First-principles data

Compound, Symmetry, Theory, Remark, Mixing enthalpy with respect to P21/m BaN3Cl and P21/m BaN3Br [meV per atom]
Ba2N6BrCl, Pm, LDA, doubtful: it includes the strain energy of another functional's geometry, 4.309